| compound | space group | theory | remark | formation energy [eV per atom] |
|---|---|---|---|---|
| Cd1 Rb2 Si1 | No. 63 | HSE06 | - | 0.02 |
| Cr1 O4 Rb3 | No. 121 | WC | doubtful: it includes the strain energy of another functional's geometry | -2.00 |
| C11H20N2Te3 | P1 | rVV10 | - | -0.03 |
| Ge1 N1 Ti2 | No. 194 | SevenNet-l3i5 (machine-learned potential) | - | -1.31 |
| Mg2 Pt3 Sc2 | No. 166 | r2SCAN | - | -1.08 |
| Cd4 Mg4 Se7 Te1 | No. 25 | SOGGA | doubtful: it includes the strain energy of another functional's geometry | -0.78 |
| CdHg2ZnTe4 | R3m | PET-MAD-S 1.6 (machine-learned potential) | - | -0.19 |
| ScAuGa | C2/m | PET-OMAD-S (machine-learned potential) | - | -0.76 |
| Al2 Mg1 Y3 | No. 123 | PET-MAD-S 1.6 (machine-learned potential) | - | -0.36 |
| C2 Pb2 Sn1 | No. 44 | r2SCAN+rVV10 | - | 1.14 |
| Ni5 Zn1 | No. 65 | PBEsol | - | -0.09 |
| Ba1 Cd1 Ge1 S4 | No. 11 | PBEsol | - | -0.95 |